Simulation summary

Task: estimate the DFT (r2SCAN) result for an O atom (bonded to 3 In; 3.17 Å from the defect) at an O vacancy holding one H (charge +1; as H on metal; the missing O was bonded to 2 In and 1 Ga; nearest metals Ga at 1.8 Å, In at 2.2 Å, In at 3.0 Å, Ga at 3.7 Å and Ga at 3.7 Å) in amorphous form of InGaZnO4 (remark: not checked against measurements; a learned potential made the glass; without the cell's charged background, about 0.2 eV higher per unit of positive charge; with the core hole its sign may differ).
Answer: O 1s binding energy shift in the initial-state approximation, relative to the O mean in the pristine film -0.52 eV and change in the atom's initial-state O 1s binding energy on introducing the defect 0.01 eV

Q: What does DFT (r2SCAN) give for an O atom (bonded to 2 In and 1 Ga; 3.87 Å from the defect) at interstitial H (charge +1; as a hydroxyl; nearest metals Zn at 2.3 Å, Zn at 2.3 Å, Zn at 2.7 Å, Zn at 2.7 Å and Ga at 2.8 Å) in amorphous 2:1:3 indium-gallium-zinc oxide (remark: not checked against measurements; a learned potential made the glass; without the cell's charged background, about 0.2 eV higher per unit of positive charge; with the core hole its sign may differ)?
A: The O 1s binding energy shift in the initial-state approximation, relative to the O mean in the pristine film is -0.37 eV and the change in the atom's initial-state O 1s binding energy on introducing the defect is -0.42 eV.

Q: What does DFT (r2SCAN) give for an O atom (neighbours Ga at 1.96 Å (which has 4 O), In at 2.11 Å (5 O), In at 2.16 Å (5 O), In at 2.65 Å (6 O); 1.96 Å from the defect) at an O vacancy (charge +2; the missing O was bonded to 3 In and 1 Ga; nearest metals In at 2.2 Å, In at 2.3 Å, In at 2.4 Å, Ga at 2.4 Å and In at 3.1 Å) in amorphous In-Ga-Zn oxide (In:Ga:Zn = 4:1:1) (remark: not checked against measurements; a learned potential made the glass; without the cell's charged background, about 0.2 eV higher per unit of positive charge; with the core hole its sign may differ)?
A: The O 1s binding energy shift in the initial-state approximation, relative to the O mean in the pristine film is 0.89 eV and the change in the atom's initial-state O 1s binding energy on introducing the defect is 1.13 eV.

Q: What does DFT (r2SCAN) give for an O atom (bonded to 3 In; to 3 In and 1 Zn without the defect; 1.63 Å from the defect) at interstitial H (charge -1; as a hydroxyl; nearest metals Zn at 2.5 Å, In at 2.6 Å, In at 2.8 Å, In at 2.9 Å and In at 2.9 Å) in amorphous indium-zinc oxide (5:1 In:Zn) (remark: not checked against measurements; a learned potential made the glass; it may ionize in a larger cell; metals trap two of the electrons, and in HSE06 such forms are almost never as stable as charge +1; includes a lasting rearrangement of the glass; without the cell's charged background, about 0.2 eV higher per unit of positive charge; with the core hole its sign may differ)?
A: The O 1s binding energy shift in the initial-state approximation, relative to the O mean in the pristine film is -0.07 eV and the change in the atom's initial-state O 1s binding energy on introducing the defect is -0.25 eV.

Task: estimate the DFT (r2SCAN) result for an O atom (bonded to 2 In and 1 Ga; 2.68 Å from the defect) at interstitial H (charge -1; as a hydroxyl; nearest metals In at 2.5 Å, Zn at 2.5 Å, In at 2.6 Å, In at 2.6 Å and Zn at 2.7 Å) in amorphous In-Ga-Zn oxide (In:Ga:Zn = 2:1:1) (remark: not checked against measurements; a learned potential made the glass; metals trap two of the electrons, and in HSE06 such forms are almost never as stable as charge +1; without the cell's charged background, about 0.2 eV higher per unit of positive charge; with the core hole its sign may differ).
Answer: O 1s binding energy shift in the initial-state approximation, relative to the O mean in the pristine film -0.12 eV and change in the atom's initial-state O 1s binding energy on introducing the defect -0.11 eV

Task: estimate the DFT (r2SCAN) result for an O vacancy holding one H (charge -1; with two electrons trapped on metals) in amorphous 1:2:1 indium-gallium-zinc oxide (remark: not checked against measurements; a learned potential made the glass; without the cell's charged background, about 0.2 eV higher per unit of positive charge; with the core hole its sign may differ; some sites may ionize in a larger cell; some sites aren't minima in HSE06; some sites include a lasting rearrangement of the glass; most sites are probably less stable than at charge +1).
Answer: defect-induced change in the average initial-state 1s binding energy of the same oxygen atoms within 4 Å of the defect (mean across 12 sites) -0.04 eV, initial-state O 1s binding energy shift (averaged over O atoms within 4 Å of the defect, relative to the same atoms in the defect-free structure, minimum of 12 sites) -0.16 eV and initial-state O 1s binding energy shift (averaged over O atoms within 4 Å of the defect, relative to the same atoms in the defect-free structure, maximum of 12 sites) 0.08 eV

Q: What does DFT (r2SCAN) give for an O atom (bonded to 1 In and 2 Ga; 2.25 Å from the defect) at interstitial H (charge +1; as a hydroxyl; nearest metals Ga at 2.4 Å, In at 2.7 Å, Ga at 2.8 Å, Ga at 3.0 Å and In at 3.2 Å) in amorphous indium-gallium oxide (2:1 In:Ga) (remark: not checked against measurements; a learned potential made the glass; without the cell's charged background, about 0.2 eV higher per unit of positive charge; with the core hole its sign may differ)?
A: The O 1s binding energy shift in the initial-state approximation, relative to the O mean in the pristine film is 0.64 eV and the change in the atom's initial-state O 1s binding energy on introducing the defect is 0.20 eV.

Q: What does DFT (r2SCAN) give for an O atom (bonded to 1 In and 2 Ga; 2.58 Å from the defect) at interstitial H (charge +1; as a hydroxyl; nearest metals Ga at 2.5 Å, In at 2.5 Å, In at 2.6 Å, Ga at 2.7 Å and In at 2.8 Å) in amorphous 4:2:3 indium-gallium-zinc oxide (remark: not checked against measurements; a learned potential made the glass; without the cell's charged background, about 0.2 eV higher per unit of positive charge; with the core hole its sign may differ)?
A: The O 1s binding energy shift in the initial-state approximation, relative to the O mean in the pristine film is -0.02 eV and the change in the atom's initial-state O 1s binding energy on introducing the defect is 0.05 eV.

Q: What does DFT (r2SCAN) give for an O atom (bonded to 1 In and 3 Zn; to 4 Zn without the defect; 3.87 Å from the defect) at interstitial H (charge -1; as a hydroxyl; nearest metals In at 2.3 Å, Zn at 2.4 Å, Zn at 2.5 Å, Zn at 2.5 Å and Zn at 2.6 Å) in amorphous indium-zinc oxide (1:5 In:Zn) (remark: not checked against measurements; a learned potential made the glass; metals trap two of the electrons, and in HSE06 such forms are almost never as stable as charge +1; without the cell's charged background, about 0.2 eV higher per unit of positive charge; with the core hole its sign may differ)?
A: The O 1s binding energy shift in the initial-state approximation, relative to the O mean in the pristine film is 0.19 eV and the change in the atom's initial-state O 1s binding energy on introducing the defect is 0.00 eV.

Q: What does DFT (r2SCAN) give for an O atom (bonded to 2 In and 1 Ga; 3.41 Å from the defect) at an O vacancy (charge 0; the missing O was bonded to 2 In and 1 Ga; nearest metals Ga at 1.6 Å, In at 2.0 Å, In at 2.6 Å, In at 2.9 Å and In at 3.7 Å) in amorphous indium-gallium oxide (3:1 In:Ga) (remark: not checked against measurements; a learned potential made the glass; with the core hole its sign may differ)?
A: The O 1s binding energy shift in the initial-state approximation, relative to the O mean in the pristine film is 0.40 eV and the change in the atom's initial-state O 1s binding energy on introducing the defect is 0.11 eV.

Q: What does DFT (r2SCAN) give for an O atom (bonded to 3 In; 3.08 Å from the defect) at an O vacancy (charge +2; the missing O was bonded to 2 In and 2 Zn; nearest metals In at 2.5 Å, Zn at 2.6 Å, Zn at 2.6 Å, Zn at 2.6 Å and In at 2.7 Å) in amorphous 5:1:6 indium-gallium-zinc oxide (remark: not checked against measurements; a learned potential made the glass; without the cell's charged background, about 0.2 eV higher per unit of positive charge; with the core hole its sign may differ)?
A: The O 1s binding energy shift in the initial-state approximation, relative to the O mean in the pristine film is 0.38 eV and the change in the atom's initial-state O 1s binding energy on introducing the defect is 0.39 eV.

Q: What does DFT (r2SCAN) give for an O atom (bonded to 1 Ga and 2 Zn; 3.42 Å from the defect) at interstitial H (charge +1; as a hydroxyl; nearest metals Zn at 2.5 Å, Zn at 2.7 Å, Zn at 2.8 Å, Ga at 2.8 Å and Ga at 3.1 Å) in amorphous gallium-zinc oxide (1:2 Ga:Zn) (remark: not checked against measurements; a learned potential made the glass; includes a lasting rearrangement of the glass; without the cell's charged background, about 0.2 eV higher per unit of positive charge; with the core hole its sign may differ)?
A: The O 1s binding energy shift in the initial-state approximation, relative to the O mean in the pristine film is -0.26 eV and the change in the atom's initial-state O 1s binding energy on introducing the defect is 0.01 eV.

Q: What does DFT (r2SCAN) give for an O atom (bonded to 1 In, 1 Ga and 1 Zn; 2.80 Å from the defect) at an O vacancy holding two H (charge +2; as one H on metal and a hydroxyl; the missing O was bonded to 2 In, 1 Ga and 1 Zn; nearest metals Ga at 1.7 Å, In at 2.2 Å, Zn at 2.6 Å, In at 2.7 Å and Ga at 3.7 Å) in amorphous In-Ga-Zn oxide (In:Ga:Zn = 1:3:2) (remark: not checked against measurements; a learned potential made the glass; without the cell's charged background, about 0.2 eV higher per unit of positive charge; with the core hole its sign may differ)?
A: The O 1s binding energy shift in the initial-state approximation, relative to the O mean in the pristine film is 0.40 eV and the change in the atom's initial-state O 1s binding energy on introducing the defect is 0.56 eV.

Q: What does DFT (r2SCAN) give for an O atom (of a hydroxyl; neighbours In at 2.18 Å (which has 6 O), In at 2.18 Å (5 O), In at 2.57 Å (6 O); H at 0.970 Å; 0.97 Å from the defect) at interstitial H (charge +1; as a hydroxyl; nearest metals In at 2.6 Å, In at 2.6 Å, In at 2.8 Å, In at 2.8 Å and In at 3.5 Å) in amorphous form of In2O3 (remark: not checked against measurements; a learned potential made the glass; without the cell's charged background, about 0.2 eV higher per unit of positive charge; with the core hole its sign may differ)?
A: The O 1s binding energy shift in the initial-state approximation, relative to the O mean in the pristine film is 1.56 eV and the change in the atom's initial-state O 1s binding energy on introducing the defect is 1.82 eV.

Q: What does DFT (r2SCAN) give for an O atom (of a hydroxyl; neighbours Zn at 2.14 Å (which has 5 O), In at 2.15 Å (6 O), In at 2.57 Å (6 O); H at 0.979 Å; 0.98 Å from the defect) at interstitial H (charge +1; as a hydroxyl; nearest metals Zn at 2.4 Å, In at 2.5 Å, In at 2.7 Å, Ga at 3.0 Å and In at 3.0 Å) in amorphous 3:1:2 indium-gallium-zinc oxide (remark: not checked against measurements; a learned potential made the glass; without the cell's charged background, about 0.2 eV higher per unit of positive charge; with the core hole its sign may differ)?
A: The O 1s binding energy shift in the initial-state approximation, relative to the O mean in the pristine film is 0.30 eV and the change in the atom's initial-state O 1s binding energy on introducing the defect is 1.01 eV.

Q: What does DFT (r2SCAN) give for an O atom (bonded to 1 In and 2 Ga; 3.69 Å from the defect) at an O vacancy holding two H (charge 0; as two H on metals; the missing O was bonded to 4 Ga; nearest metals Ga at 1.6 Å, Ga at 2.1 Å, Ga at 2.3 Å, Ga at 2.3 Å and Ga at 3.2 Å) in amorphous In-Ga oxide (In:Ga = 1:2) (remark: not checked against measurements; a learned potential made the glass; with the core hole its sign may differ)?
A: The O 1s binding energy shift in the initial-state approximation, relative to the O mean in the pristine film is -0.02 eV and the change in the atom's initial-state O 1s binding energy on introducing the defect is 0.18 eV.